ZnIn22SnO32 [P-42m], (211) surface plane; r2SCAN+rVV10 (remark: perhaps lowered by a distortion); surface energy γ 0.79 J/m²
Cu3Ge2Sb [P63/mmc], (10-12) surface plane; DFT-r2SCAN; surface energy γ 0.67 J/m²
Be5CO5 [Pmn21], (100) surface plane; DFT-r2SCAN; surface energy γ 2.12 J/m²
defect chalcopyrite ZnGa2Te4, (101) surface plane; r2SCAN+rVV10; surface energy γ 0.50 J/m²
YAlSi [P-6m2], (11-20) surface plane; DFT-r2SCAN; surface energy γ 1.14 J/m²
Y2Ge2O7 [C2/m], (20-1) surface plane; r2SCAN+rVV10; surface energy γ 1.22 J/m²
BaMg2Bi2 [Pnma], (102) surface; DFT-r2SCAN; surface energy γ 0.54 J/m²
KSr2Hg2V3O12 [I41/acd], (001) surface; DFT-r2SCAN; surface energy γ 0.59 J/m²
VFe3 [Fm-3m], (111) surface plane; DFT-r2SCAN; surface energy γ 2.76 J/m²
Sn3GeTe4 [R3m], (11-20) surface; r2SCAN+rVV10; surface energy γ 0.40 J/m²
PaSn4 [I4/m], (121) surface; DFT-r2SCAN; surface energy γ 0.70 J/m²
SrMg2O3 [Immm], (103) surface; DFT-r2SCAN; surface energy γ 1.28 J/m²
Ni4SiP7 [R3], (10-11) surface, another cut, no spin; DFT-r2SCAN; surface energy γ 1.12 J/m²
BaSn3S4 [R3], (11-20) surface; r2SCAN+rVV10; surface energy γ 0.41 J/m²
Ca3V2O8 [C2/m], (31-1) surface plane; DFT-r2SCAN; surface energy γ 0.74 J/m²
FeCoNi2 [P4/mmm], (102) surface plane; DFT-r2SCAN; surface energy γ 2.17 J/m²